Relaxed structures from a DFT study of these cases:
- Al on Si's site with added H near the interface of SiO2 on the polar faces of 4H-SiC
- Al on Si's site near the interface of SiO2 on the polar faces of 4H-SiC

They can include metastable forms and reference structures, such as a clean host or a free molecule. Learned potentials proposed many of the starting structures, and made any amorphous part.

A periodic cell (AlC91H9O63Si119), relaxed in r2SCAN:
283
Lattice="11.0972 0 0 -0.4268 11.089 0 -0.8096 0.6209 25.9901" pbc="T T T"
C 4.06 4.629 0.5
C 4.93 1.627 0.636
C 3.168 7.622 0.622
C 7.956 1.037 0.728
C 0.968 5.297 0.721
C 6.154 6.859 0.696
C 8.272 9.024 0.695
C 2.313 10.556 0.749
C 10.846 0.107 0.755
C 1.882 2.378 0.751
C 10.008 3.047 0.775
C 7.029 3.886 0.772
C 9.179 6.063 0.808
C 0.179 8.285 0.795
C 5.3 9.811 0.775
Si 3.623 2.892 1.226
Si 2.751 5.848 1.164
Si 6.592 2.171 1.342
Si 5.736 5.126 1.292
Si 7.85 7.317 1.348
Si 4.874 8.081 1.329
Si 1.891 8.814 1.337
Si 7.029 10.317 1.265
Si 1.455 0.657 1.372
Si 0.601 3.574 1.376
Si 8.733 4.313 1.385
Si -0.229 6.581 1.429
Si 9.979 9.495 1.371
Si 4.03 11.037 1.355
Si 9.628 1.361 1.487
C 2.746 5.839 3.119
C 6.589 2.147 3.229
C 3.615 2.894 3.155
C 5.724 5.108 3.19
C 7.871 7.316 3.229
C 4.873 8.069 3.212
C 1.9 8.802 3.225
C 7.029 10.308 3.185
C 4.03 11.032 3.234
C 1.463 0.664 3.252
C 9.596 1.384 3.321
C 0.613 3.605 3.254
C 8.731 4.353 3.256
C -0.227 6.568 3.282
C 9.995 9.517 3.252
Si 5.304 3.383 3.838
Si 2.336 4.121 3.814
Si 4.444 6.338 3.82
Si 1.492 7.069 3.846
Si 6.587 8.568 3.834
Si 6.165 0.425 3.856
Si 3.179 1.175 3.851
Si 0.205 1.892 3.914
Si 8.293 2.629 3.885
Si 10.44 4.84 3.886
Si 7.433 5.591 3.851
Si 9.577 7.801 3.885
Si 3.601 9.303 3.861
Si 0.613 10.023 3.875
Si 8.721 10.747 3.893
C 6.164 0.415 5.749
C 5.306 3.379 5.738
C 2.337 4.122 5.727
C 7.436 5.593 5.742
C 4.448 6.341 5.724
C 1.487 7.071 5.741
C 6.584 8.563 5.733
C 3.178 1.17 5.754
C 0.195 1.895 5.788
C 8.291 2.629 5.764
C 10.437 4.847 5.765
C 9.578 7.805 5.767
C 3.601 9.301 5.755
C 0.614 10.027 5.769
C 8.718 10.752 5.774
Si 1.474 0.666 6.401
Si 9.573 1.393 6.384
Si 6.579 2.136 6.375
Si 3.606 2.89 6.383
Si 0.634 3.626 6.378
Si 8.722 4.358 6.371
Si 5.723 5.11 6.36
Si 2.756 5.841 6.378
Si -0.222 6.576 6.37
Si 7.859 7.326 6.365
Si 4.878 8.065 6.371
Si 1.9 8.796 6.387
Si 10.003 9.53 6.399
Si 7.009 10.276 6.396
Si 4.031 11.024 6.389
C 8.725 4.356 8.247
C 5.72 5.114 8.244
C -0.219 6.581 8.245
C 7.856 7.333 8.24
C 1.471 0.67 8.29
C 9.571 1.391 8.255
C 6.574 2.129 8.257
C 3.606 2.886 8.283
C 0.638 3.628 8.257
C 2.752 5.841 8.276
C 4.879 8.065 8.267
C 1.897 8.798 8.276
C 10.002 9.535 8.283
C 7.007 10.281 8.287
C 4.027 11.021 8.285
Si 6.986 3.86 8.839
Si 9.156 6.113 8.831
Si 7.868 0.92 8.917
Si 4.876 1.652 8.938
Si 1.902 2.4 8.925
Si 10.033 3.105 8.852
Si 4.027 4.61 8.916
Si 1.046 5.347 8.912
Si 6.158 6.835 8.896
Si 3.177 7.566 8.914
Si 0.187 8.301 8.904
Si 8.287 9.047 8.916
Si 5.303 9.786 8.928
Si 2.323 10.523 8.917
Si -0.673 11.265 8.913
C 10.047 3.093 10.713
C 6.977 3.854 10.692
C 9.156 6.117 10.675
C 7.871 0.931 10.82
C 1.899 2.408 10.833
C 4.03 4.611 10.828
C 1.045 5.342 10.827
C 6.157 6.835 10.794
C 3.176 7.568 10.816
C 0.178 8.296 10.794
C 8.282 9.047 10.81
C 5.302 9.79 10.831
C 2.317 10.525 10.806
C -0.678 11.273 10.805
C 4.873 1.653 10.867
Si 8.73 4.355 11.108
Si 1.46 0.673 11.417
Si 5.765 5.1 11.387
Si -0.268 6.561 11.407
Si 7.88 7.297 11.422
Si 1.878 8.799 11.421
Si 9.996 9.542 11.412
Si 9.577 1.425 11.463
Si 6.601 2.168 11.452
Si 3.592 2.899 11.497
Si 0.596 3.62 11.462
Si 2.756 5.846 11.453
Si 4.884 8.068 11.47
Si 7.013 10.291 11.471
Si 4.013 11 11.481
C 8.739 4.32 12.832
C 1.465 0.676 13.278
C 5.805 5.093 13.286
C -0.278 6.528 13.311
C 7.939 7.222 13.287
C 1.845 8.801 13.297
C 9.995 9.557 13.28
C 7.02 10.361 13.329
C 9.583 1.454 13.449
C 6.605 2.2 13.387
C 0.562 3.623 13.422
C 2.775 5.847 13.391
C 4.83 8.054 13.381
C 4.008 10.986 13.404
C 3.573 2.918 13.467
Si 7.657 5.445 13.796
Si 4.54 6.33 13.827
Si 8.354 2.874 13.891
Si 5.333 3.42 13.942
Si 10.192 4.791 13.858
Si 1.406 7.077 13.907
Si 9.582 7.804 13.866
Si 0.588 10.044 13.896
Si 8.703 10.779 13.95
Si 6.169 0.443 13.959
Si 3.153 1.141 13.968
Si 0.215 1.873 14.003
Si 2.238 4.18 14.049
Al 6.65 8.538 14.034
Si 3.524 9.22 14.006
C 8.716 4.403 15.157
H 1.251 7.149 15.355
O 9.553 7.948 15.501
O 0.669 10.21 15.548
O 6.041 0.476 15.584
O 2.953 1.03 15.606
O 5.482 3.655 15.59
O 4.984 6.247 15.633
O 3.31 8.939 15.643
O 8.721 10.505 15.585
O 0.425 1.662 15.671
O 2.016 4.467 15.68
O 6.988 8.51 15.786
H 5.232 7.092 16.087
Si 1.526 0.545 16.23
H 8.706 4.449 16.244
Si 8.491 8.992 16.181
Si 5.244 4.846 16.613
Si 6.221 0.789 17.137
H 10.392 1.743 17.079
Si 2.39 5.136 17.108
O 2.471 6.752 17.084
Si 3.059 8.27 17.106
O 7.455 1.817 17.317
O 3.891 4.61 17.428
O 4.898 1.533 17.735
O 6.31 5.25 17.731
O 4.582 8.162 17.687
O 8.85 8.982 17.746
O 1.226 11.498 17.835
O 6.052 10.453 17.881
O 10.026 1.554 17.956
O 2.117 9.107 18.105
O 1.512 4.591 18.346
Si 8.615 2.165 18.391
O 8.724 3.787 18.551
Si 5.584 9.076 18.591
O 8.947 6.492 18.727
Si 8.414 8.012 18.951
O 6.792 8.091 19.009
Si 1.467 10.333 18.959
Si 4.559 2.216 19.166
O 2.997 2.604 19.291
Si 5.906 5.036 19.345
O 5.471 3.494 19.49
Si 8.723 5.089 19.516
Si 1.887 3.705 19.671
O 0.053 10.005 19.654
O 8.164 1.45 19.774
H 4.863 5.962 19.774
O 4.78 9.5 19.916
O 0.533 2.996 20.207
O 7.256 5.231 20.203
O 2.485 10.679 20.193
O 4.982 1.123 20.265
O 9.026 8.593 20.318
O 9.836 4.886 20.66
Si 4.053 10.731 20.654
Si 10.087 9.695 20.835
O 2.442 4.656 20.889
Si 8.669 1.173 21.279
Si -0.506 3.605 21.309
O 9.263 11.001 21.321
O 9.515 2.49 21.725
O 1.053 6.699 21.759
O -0.223 9.032 22.085
O 7.348 0.935 22.205
Si 1.657 5.252 22.188
O 4.555 10.624 22.191
O 0.424 4.212 22.511
Si 0.194 7.638 22.764
Si 5.623 11.509 23.055
O 9.963 6.797 23.2
O 2.54 5.515 23.515
O 5.192 1.547 23.799
O 8.831 4.458 24.09
O 1.142 7.913 24.052
O 4.118 3.696 24.217
O 9.755 2.027 24.31
O 5.085 5.987 24.308
O 3.935 8.179 24.265
O 6.674 8.245 24.273
O 2.386 10.116 24.326
O 8.706 10.371 24.326
O 6.161 10.652 24.301
O -0.005 11.236 24.325
O 2.611 1.585 24.361
Si 9.586 5.876 24.468
Si 3.687 5.171 24.611
Si 4.07 2.197 24.741
Si 5.32 7.511 24.82
Si 2.442 8.561 24.766
Si 7.314 9.668 24.834
Si 1.494 11.317 24.898
Si 9.629 11.623 24.883
Si 8.79 3.12 25.039
O 7.432 2.144 25.316
O -0.097 5.663 25.279
O 8.542 6.76 25.348
H 0.99 3.01 25.646
H 6.251 4.495 25.668
H -0.651 8.859 25.69
H 4.458 10.442 25.673

A periodic cell (AlC91H9O63Si119), relaxed in HSE06:
283
Lattice="11.0972 0 0 -0.4268 11.089 0 -0.8096 0.6209 25.9901" pbc="T T T"
C 4.058 4.63 0.512
C 3.167 7.62 0.641
C 7.964 1.044 0.746
C 4.937 1.629 0.658
C 0.969 5.296 0.736
C 6.154 6.858 0.715
C 8.27 9.029 0.711
C 10.85 0.11 0.781
C 1.886 2.378 0.774
C 10.013 3.048 0.806
C 7.032 3.886 0.793
C 9.183 6.064 0.818
C 0.181 8.285 0.819
C 5.307 9.812 0.793
C 2.318 10.557 0.773
Si 3.628 2.893 1.242
Si 2.751 5.847 1.183
Si 5.735 5.125 1.304
Si 4.876 8.081 1.344
Si 7.034 10.323 1.286
Si 1.459 0.658 1.392
Si 6.597 2.172 1.364
Si 0.606 3.575 1.399
Si 8.736 4.316 1.405
Si -0.227 6.58 1.449
Si 7.852 7.318 1.358
Si 1.894 8.814 1.355
Si 9.979 9.496 1.388
Si 4.036 11.039 1.371
Si 9.633 1.362 1.513
C 2.75 5.836 3.137
C 6.595 2.147 3.249
C 3.621 2.893 3.17
C 5.728 5.106 3.205
C 7.875 7.313 3.242
C 4.878 8.066 3.227
C 1.905 8.798 3.24
C 7.034 10.308 3.205
C 4.037 11.03 3.248
C 1.467 0.663 3.269
C 9.601 1.384 3.346
C 0.617 3.604 3.276
C 8.734 4.352 3.277
C -0.224 6.564 3.301
C 9.996 9.515 3.269
Si 2.339 4.118 3.83
Si 4.449 6.333 3.832
Si 6.593 8.564 3.845
Si 6.171 0.426 3.871
Si 3.186 1.172 3.858
Si 0.209 1.89 3.93
Si 8.297 2.629 3.904
Si 5.31 3.382 3.851
Si 10.443 4.837 3.905
Si 7.437 5.589 3.865
Si 1.494 7.065 3.859
Si 9.579 7.797 3.896
Si 3.607 9.301 3.869
Si 0.617 10.019 3.882
Si 8.726 10.747 3.91
C 5.313 3.376 5.75
C 2.337 4.115 5.741
C 4.456 6.332 5.737
C 6.594 8.556 5.745
C 6.171 0.417 5.763
C 3.185 1.165 5.755
C 0.2 1.89 5.802
C 8.297 2.628 5.785
C 10.439 4.84 5.784
C 7.442 5.588 5.759
C 1.487 7.063 5.753
C 9.582 7.799 5.776
C 3.607 9.297 5.76
C 0.621 10.021 5.77
C 8.725 10.754 5.79
Si 1.484 0.658 6.394
Si 9.581 1.396 6.401
Si 6.586 2.14 6.393
Si 3.612 2.883 6.381
Si 0.632 3.618 6.395
Si 8.726 4.355 6.391
Si 5.734 5.1 6.377
Si 2.76 5.835 6.379
Si -0.225 6.569 6.383
Si 7.869 7.316 6.38
Si 4.885 8.06 6.37
Si 1.905 8.79 6.384
Si 10.011 9.524 6.395
Si 7.014 10.273 6.397
Si 4.037 11.02 6.389
C 1.484 0.658 8.276
C 9.581 1.398 8.28
C 6.585 2.137 8.284
C 3.614 2.875 8.272
C 0.63 3.614 8.282
C 8.73 4.351 8.272
C 5.736 5.097 8.268
C 2.756 5.832 8.267
C -0.228 6.568 8.265
C 7.871 7.317 8.262
C 4.884 8.059 8.257
C 1.903 8.788 8.269
C 10.013 9.527 8.271
C 7.012 10.276 8.279
C 4.037 11.016 8.281
Si 7.873 0.91 8.914
Si 4.884 1.645 8.936
Si 1.915 2.384 8.905
Si 10.016 3.12 8.903
Si 7.019 3.861 8.894
Si 4.027 4.597 8.901
Si 1.052 5.339 8.904
Si 9.155 6.08 8.882
Si 6.159 6.833 8.891
Si 3.184 7.558 8.903
Si 0.195 8.29 8.894
Si 8.296 9.047 8.895
Si 5.309 9.777 8.92
Si 2.335 10.511 8.904
Si -0.656 11.254 8.89
C 7.88 0.917 10.805
C 1.924 2.381 10.797
C 10.023 3.112 10.809
C 7.023 3.86 10.785
C 4.021 4.595 10.791
C 1.049 5.329 10.802
C 9.149 6.071 10.762
C 6.154 6.839 10.771
C 3.18 7.558 10.793
C 0.188 8.277 10.78
C 8.295 9.057 10.77
C 5.307 9.779 10.816
C 2.332 10.508 10.787
C -0.65 11.252 10.767
C 4.885 1.644 10.862
Si 1.482 0.653 11.387
Si 9.601 1.373 11.415
Si 6.608 2.145 11.446
Si 0.646 3.596 11.413
Si 8.734 4.35 11.37
Si 5.732 5.11 11.357
Si 2.756 5.839 11.426
Si -0.249 6.549 11.398
Si 7.867 7.331 11.378
Si 1.893 8.786 11.403
Si 10.01 9.525 11.377
Si 3.607 2.891 11.483
Si 4.879 8.06 11.469
Si 7.014 10.279 11.451
Si 4.023 10.985 11.472
C 1.487 0.657 13.24
C 5.71 5.117 13.196
C 7.91 7.323 13.201
C 10.016 9.522 13.236
C 9.638 1.363 13.334
C 0.649 3.568 13.314
C 8.645 4.401 13.274
C 2.741 5.843 13.321
C -0.263 6.519 13.311
C 1.852 8.793 13.273
C 7.02 10.365 13.303
C 6.609 2.167 13.381
C 3.606 2.91 13.449
C 4.81 8.044 13.356
C 4.009 10.971 13.387
Si 8.374 2.599 13.837
Si 10.451 4.767 13.809
Si 7.368 5.703 13.79
Si 9.564 7.794 13.835
Si 3.167 1.132 13.948
Si 5.36 3.444 13.934
Si 4.47 6.327 13.877
Si 1.433 7.079 13.888
Si 0.602 10.03 13.864
Si 8.724 10.717 13.897
Si 6.157 0.413 13.951
Si 0.244 1.842 13.956
Si 2.283 4.181 14.01
Al 6.601 8.568 14.046
Si 3.528 9.202 14.007
C 9.177 3.931 14.841
H 7.334 5.74 15.267
H 1.286 7.141 15.336
O 4.704 6.158 15.505
O 9.55 7.925 15.46
O 0.664 10.207 15.505
O 8.79 10.507 15.528
O 6.044 0.469 15.566
O 2.946 1.024 15.575
O 0.429 1.651 15.613
O 5.58 3.672 15.55
O 1.958 4.488 15.615
H 8.623 4.466 15.603
O 3.303 8.937 15.631
O 7.025 8.58 15.752
Si 8.521 9.006 16.148
Si 1.522 0.532 16.197
Si 5.18 4.944 16.474
Si 6.214 0.783 17.124
H 10.393 1.791 17.051
Si 2.399 5.126 17.058
O 2.453 6.74 17.082
Si 3.076 8.245 17.095
O 7.457 1.8 17.292
O 3.873 4.532 17.335
O 6.238 5.319 17.626
O 4.888 1.517 17.709
O 8.895 8.986 17.706
O 4.536 8.211 17.772
O 1.214 11.484 17.796
O 10.024 1.584 17.918
O 6.056 10.457 17.861
O 2.07 9.086 18.045
O 1.512 4.58 18.295
Si 8.611 2.189 18.354
O 8.706 3.814 18.453
Si 5.598 9.091 18.599
O 8.973 6.502 18.682
Si 8.438 8.02 18.909
Si 1.483 10.315 18.919
O 6.826 8.116 18.974
Si 4.555 2.242 19.122
Si 5.867 5.07 19.223
O 2.992 2.614 19.276
O 5.47 3.519 19.403
Si 8.695 5.097 19.445
Si 1.883 3.72 19.632
H 4.819 5.968 19.701
O 0.089 10.026 19.67
O 8.189 1.502 19.759
O 4.896 9.555 19.97
O 7.219 5.261 20.089
O 2.539 10.663 20.118
O 4.984 1.17 20.241
O 0.528 3.02 20.171
O 9.063 8.589 20.274
O 9.773 4.851 20.616
Si 4.086 10.771 20.631
Si -0.999 9.696 20.817
O 2.426 4.679 20.852
Si 8.679 1.181 21.259
Si -0.516 3.61 21.271
O 9.246 10.989 21.288
O 9.551 2.468 21.732
O 1.057 6.714 21.764
O -0.242 9.028 22.087
O 7.354 0.952 22.186
Si 1.655 5.258 22.161
O 4.529 10.699 22.19
O 0.41 4.233 22.466
Si 0.195 7.644 22.769
Si 5.632 11.536 23.046
O 9.978 6.792 23.227
O 2.539 5.491 23.498
O 5.228 1.568 23.836
O 8.835 4.46 24.132
O 1.146 7.919 24.056
O 4.12 3.697 24.243
O 9.757 2.031 24.341
O 5.074 5.993 24.326
O 3.933 8.183 24.289
O 6.673 8.246 24.307
O 6.173 10.653 24.275
O 2.632 1.58 24.385
O 2.382 10.115 24.354
O 8.714 10.376 24.361
O 0.001 11.252 24.356
Si 9.595 5.876 24.494
Si 3.677 5.172 24.611
Si 4.087 2.2 24.76
Si 5.315 7.513 24.838
Si 2.439 8.562 24.782
Si 7.311 9.677 24.844
Si 1.501 11.322 24.922
Si 9.632 11.629 24.909
Si 8.797 3.12 25.072
O -0.096 5.665 25.315
O 7.447 2.141 25.361
O 8.556 6.759 25.377
H 0.993 3.008 25.67
H 6.254 4.495 25.689
H -0.649 8.86 25.715
H 4.472 10.443 25.69

A periodic cell (AlC91H9O63Si119), relaxed in HSE06:
283
Lattice="11.0972 0 0 -0.4268 11.089 0 -0.8096 0.6209 25.9901" pbc="T T T"
C 4.057 4.633 0.514
C 3.167 7.623 0.642
C 7.961 1.045 0.742
C 4.932 1.632 0.657
C 0.966 5.298 0.733
C 6.153 6.861 0.714
C 8.27 9.03 0.711
C 10.848 0.111 0.778
C 1.884 2.378 0.771
C 10.011 3.05 0.802
C 7.029 3.888 0.789
C 9.18 6.065 0.815
C 0.179 8.287 0.815
C 5.303 9.815 0.79
C 2.315 10.558 0.77
Si 3.624 2.895 1.244
Si 2.748 5.849 1.183
Si 5.733 5.127 1.305
Si 4.873 8.084 1.345
Si 7.031 10.325 1.283
Si 1.457 0.659 1.393
Si 6.594 2.173 1.363
Si 0.604 3.576 1.397
Si 8.733 4.317 1.402
Si -0.23 6.582 1.447
Si 7.851 7.319 1.36
Si 1.891 8.816 1.356
Si 9.978 9.497 1.388
Si 4.032 11.041 1.372
Si 9.63 1.363 1.51
C 2.746 5.839 3.131
C 6.589 2.147 3.244
C 3.616 2.894 3.168
C 5.722 5.108 3.202
C 7.871 7.316 3.239
C 4.873 8.069 3.224
C 1.9 8.802 3.24
C 7.029 10.309 3.198
C 4.03 11.032 3.248
C 1.464 0.664 3.268
C 9.597 1.383 3.341
C 0.615 3.604 3.271
C 8.731 4.353 3.271
C -0.227 6.567 3.297
C 9.994 9.517 3.266
Si 5.304 3.383 3.849
Si 2.337 4.121 3.826
Si 4.443 6.337 3.829
Si 6.587 8.568 3.842
Si 6.166 0.424 3.868
Si 3.18 1.174 3.863
Si 0.206 1.891 3.927
Si 8.293 2.629 3.896
Si 10.44 4.839 3.898
Si 7.432 5.591 3.86
Si 1.492 7.067 3.856
Si 9.576 7.8 3.895
Si 3.602 9.303 3.872
Si 0.613 10.022 3.887
Si 8.72 10.746 3.906
C 5.306 3.376 5.745
C 2.338 4.119 5.733
C 7.435 5.591 5.748
C 4.447 6.338 5.729
C 1.488 7.068 5.748
C 6.583 8.56 5.738
C 6.163 0.411 5.756
C 3.178 1.167 5.761
C 0.195 1.891 5.797
C 8.29 2.626 5.772
C 10.437 4.843 5.772
C 9.578 7.802 5.773
C 3.6 9.299 5.762
C 0.613 10.024 5.777
C 8.717 10.748 5.782
Si 1.475 0.662 6.406
Si 9.572 1.389 6.387
Si 6.578 2.132 6.378
Si 3.606 2.887 6.388
Si 0.635 3.623 6.381
Si 8.721 4.355 6.374
Si 5.722 5.107 6.362
Si 2.756 5.837 6.382
Si -0.222 6.573 6.372
Si 7.857 7.322 6.366
Si 4.878 8.062 6.374
Si 1.9 8.793 6.39
Si 10.002 9.525 6.403
Si 7.008 10.271 6.4
Si 4.03 11.021 6.393
C 8.724 4.351 8.247
C 5.718 5.108 8.242
C -0.219 6.576 8.244
C 7.854 7.327 8.238
C 1.471 0.664 8.293
C 9.57 1.384 8.255
C 6.572 2.121 8.256
C 3.606 2.88 8.283
C 0.639 3.622 8.255
C 2.751 5.834 8.274
C 4.877 8.059 8.266
C 1.896 8.792 8.276
C 10 9.529 8.285
C 7.006 10.274 8.288
C 4.026 11.016 8.286
Si 10.034 3.098 8.845
Si 6.984 3.853 8.832
Si 9.155 6.109 8.824
Si 7.867 0.914 8.914
Si 4.875 1.647 8.939
Si 1.903 2.394 8.924
Si 4.025 4.603 8.915
Si 1.045 5.339 8.908
Si 6.156 6.828 8.892
Si 3.175 7.559 8.91
Si 0.187 8.294 8.901
Si 8.285 9.039 8.911
Si 5.3 9.779 8.926
Si 2.323 10.517 8.915
Si -0.673 11.259 8.909
C 10.049 3.082 10.703
C 6.975 3.844 10.678
C 9.155 6.11 10.667
C 7.87 0.922 10.816
C 1.9 2.4 10.828
C 4.028 4.602 10.818
C 1.043 5.332 10.815
C 6.155 6.827 10.786
C 3.17 7.558 10.804
C 0.179 8.286 10.788
C 8.28 9.037 10.806
C 5.298 9.779 10.825
C 2.317 10.517 10.802
C -0.679 11.264 10.8
C 4.871 1.646 10.863
Si 8.727 4.343 11.083
Si 1.462 0.666 11.406
Si 6.598 2.162 11.444
Si 5.762 5.089 11.379
Si 2.754 5.835 11.447
Si -0.266 6.549 11.393
Si 7.876 7.284 11.405
Si 1.88 8.79 11.413
Si 9.997 9.532 11.395
Si 9.578 1.418 11.451
Si 3.592 2.894 11.496
Si 0.596 3.612 11.453
Si 4.872 8.052 11.46
Si 7.008 10.283 11.452
Si 4.014 10.993 11.476
C 8.741 4.306 12.805
C 1.464 0.667 13.265
C 5.808 5.078 13.255
C -0.278 6.514 13.295
C 7.939 7.205 13.284
C 1.845 8.791 13.288
C 9.995 9.544 13.267
C 7.018 10.348 13.323
C 9.583 1.443 13.432
C 6.607 2.188 13.373
C 0.558 3.613 13.408
C 2.771 5.836 13.355
C 4.813 8.03 13.357
C 4.009 10.977 13.397
C 3.571 2.913 13.46
Si 10.188 4.775 13.834
Si 7.642 5.412 13.767
Si 9.59 7.786 13.829
Si 8.351 2.864 13.866
Si 5.338 3.417 13.942
Si 4.538 6.298 13.89
Si 1.417 7.058 13.887
Al 6.62 8.515 13.92
Si 0.594 10.037 13.878
Si 8.707 10.77 13.908
Si 6.164 0.442 13.951
Si 3.152 1.136 13.956
Si 0.217 1.866 13.988
Si 2.235 4.185 14.035
Si 3.528 9.206 14
C 8.715 4.386 15.121
H 1.265 7.132 15.337
O 4.85 6.196 15.534
O 9.565 7.92 15.48
O 0.64 10.205 15.53
O 6.068 0.459 15.579
O 2.941 1.01 15.588
O 5.503 3.633 15.577
O 3.323 8.955 15.635
O 8.71 10.485 15.557
O 0.419 1.652 15.653
O 1.994 4.49 15.657
O 7.029 8.529 15.802
Si 1.516 0.534 16.211
H 8.699 4.427 16.206
Si 8.639 9.017 16.197
H 6.566 7.87 16.338
Si 5.191 4.921 16.492
Si 6.212 0.803 17.13
H 10.397 1.793 17.072
Si 2.408 5.152 17.081
O 2.484 6.768 17.084
Si 3.099 8.269 17.093
O 7.441 1.827 17.327
O 3.89 4.59 17.387
O 6.273 5.312 17.629
O 4.874 1.508 17.723
O 4.589 8.242 17.741
O 8.908 8.972 17.755
O 1.209 11.478 17.815
O 10.01 1.572 17.929
O 6.071 10.476 17.884
O 2.122 9.104 18.079
O 1.518 4.625 18.323
Si 8.608 2.185 18.384
O 8.719 3.806 18.526
Si 5.586 9.134 18.642
O 8.961 6.509 18.734
Si 1.484 10.32 18.939
Si 8.437 8.02 18.977
O 6.822 8.14 18.969
Si 4.544 2.247 19.128
Si 5.869 5.066 19.225
O 2.984 2.632 19.275
O 5.474 3.516 19.401
Si 8.691 5.097 19.501
Si 1.883 3.744 19.647
H 4.822 5.974 19.684
O 0.083 9.997 19.671
O 8.189 1.476 19.778
O 4.857 9.566 19.993
O 7.205 5.269 20.117
O 0.521 3.05 20.177
O 2.513 10.682 20.159
O 4.965 1.181 20.258
O 9.04 8.613 20.329
O 9.77 4.879 20.672
Si 4.06 10.793 20.667
Si -0.986 9.707 20.849
O 2.439 4.683 20.873
Si 8.686 1.185 21.281
Si -0.512 3.624 21.297
O 9.275 11.008 21.315
O 9.547 2.483 21.736
O 1.055 6.713 21.77
O -0.224 9.031 22.104
O 7.361 0.95 22.202
Si 1.663 5.264 22.179
O 4.528 10.711 22.212
O 0.424 4.232 22.488
Si 0.199 7.639 22.783
Si 5.636 11.547 23.068
O 9.974 6.795 23.227
O 2.543 5.511 23.511
O 5.234 1.585 23.842
O 8.835 4.459 24.125
O 1.148 7.911 24.068
O 4.105 3.701 24.238
O 9.754 2.03 24.336
O 5.077 5.994 24.328
O 3.933 8.184 24.289
O 6.671 8.252 24.302
O 2.375 10.112 24.349
O 6.171 10.658 24.29
O 2.635 1.574 24.378
O 8.711 10.377 24.357
O -0.001 11.254 24.351
Si 9.59 5.876 24.495
Si 3.68 5.177 24.621
Si 4.081 2.205 24.764
Si 5.316 7.515 24.841
Si 2.44 8.562 24.788
Si 7.313 9.677 24.849
Si 1.499 11.321 24.921
Si 9.631 11.629 24.909
Si 8.797 3.121 25.07
O -0.1 5.668 25.312
O 7.447 2.143 25.357
O 8.547 6.759 25.373
H 0.992 3.007 25.667
H 6.25 4.496 25.685
H -0.65 8.863 25.711
H 4.463 10.445 25.688
